Simulation summary

## RbMgCrBr6 (P312)
HLE16 results
remark: doubtful
harmonic average of the effective mass of holes over crystal directions: 5.825 m_0

## TiWO5 (Pmc21), +0.75% uniaxial strain along [100]
vdW-DF2 results
remark: doubtful
harmonic average of the effective mass of holes over crystal directions: 4.342 m_0

## Ca2Al2S2Se3 (P-3m1)
AK13 results
harmonic average of the effective mass of holes over crystal directions: 0.961 m_0

## C4H9N7 (P21/m, no. 11), at 2 GPa
PBEsol+D3 results
remark: doubtful
harmonic average of the effective mass of holes over crystal directions: 6.223 m_0

## NaGaCl3Br (Cm, no. 8), -3.6% uniaxial strain along [010]
r²SCAN results
harmonic average of the effective mass of holes over crystal directions: 1.978 m_0

## montroydite (HgO) (Pnma)
MS1 results
remark: doubtful
harmonic average of the effective mass of holes over crystal directions: 1.231 m_0

## HgMg2Te3 (Imm2)
SG4 results
harmonic average of the effective mass of holes over crystal directions: 0.294 m_0
G_VRH: 11.71 GPa
Young's modulus (Voigt–Reuss–Hill average): 31.84 GPa
Hill-averaged Poisson ratio: 0.360
aggregate compressional wave velocity VP: 3.206 km s⁻¹

## In4Bi2Se9 (P-1)
HSE06+D3(BJ) results
remark: doubtful
harmonic average of the effective mass of holes over crystal directions: 0.480 m_0